DFT results

CeO3Sr [Pnma, No. 62], holes
functional: HSE06 with spin–orbit coupling
thermopower at 900 K for a doping level of 1e+18 cm⁻³: 834 μV/K
thermopower at 900 K for a doping level of 1e+19 cm⁻³: 635 μV/K
thermopower at 900 K for a doping level of 1e+20 cm⁻³: 437 μV/K
thermopower at 900 K for a doping level of 1e+21 cm⁻³: 242 μV/K

WTeSe [P-6m2], at 300 K
functional: r2SCAN+rVV10
median mean free path Λ of thermal energy carriers: 110 nm
median velocity of the phonons responsible for heat conduction: 2.3 km/s
median τph (heat carriers): 41 ps